Task: estimate the r2SCAN+rVV10 result for monoclinic Mg3Cu2Cl8 in #12.
Answer: basal spacing of the crystal 5.84 Å and minimum interatomic separation between neighbouring layers 3.15 Å

Q: What does r2SCAN+rVV10 give for orthorhombic YTe2Se in #63?
A: The basal spacing of the crystal is 12.42 Å and the minimum interatomic separation between neighbouring layers is 4.28 Å.

Task: estimate the r2SCAN+rVV10 result for Sr3CaRh in C2221.
Answer: basal spacing of the crystal 7.29 Å and minimum interatomic separation between neighbouring layers 4.25 Å

Task: estimate the r2SCAN+rVV10 result for Ge2IrTe2Se2 in C2/m.
Answer: basal spacing of the crystal 7.77 Å and minimum interatomic separation between neighbouring layers 3.38 Å

Task: estimate the r2SCAN+rVV10 result for CuC3N7H4 in P-1.
Answer: basal spacing of the crystal 7.08 Å and minimum interatomic separation between neighbouring layers 2.46 Å

Task: estimate the r2SCAN+rVV10 result for NbNiTe2 in Pmna.
Answer: basal spacing of the crystal 7.32 Å and minimum interatomic separation between neighbouring layers 3.91 Å

Task: estimate the r2SCAN+rVV10 result for trigonal Nb3SBr6Cl in #156.
Answer: basal spacing of the crystal 6.33 Å and minimum interatomic separation between neighbouring layers 3.58 Å

Q: What does r2SCAN+rVV10 give for monoclinic Hg2OCl in #15?
A: The basal spacing of the crystal is 3.29 Å and the minimum interatomic separation between neighbouring layers is 2.94 Å.

Task: estimate the r2SCAN+rVV10 result for monoclinic ScTeSe4 in #12.
Answer: basal spacing of the crystal 6.00 Å and minimum interatomic separation between neighbouring layers 3.37 Å

Q: What does r2SCAN+rVV10 give for SnTaSe4 in C2/c?
A: The basal spacing of the crystal is 7.83 Å and the minimum interatomic separation between neighbouring layers is 3.58 Å.

Q: What does r2SCAN+rVV10 give for orthorhombic SmBr3 in #63?
A: The basal spacing of the crystal is 6.36 Å and the minimum interatomic separation between neighbouring layers is 3.89 Å.

Q: What does r2SCAN+rVV10 give for PdIrTe4 in P2/m?
A: The basal spacing of the crystal is 5.29 Å and the minimum interatomic separation between neighbouring layers is 3.24 Å.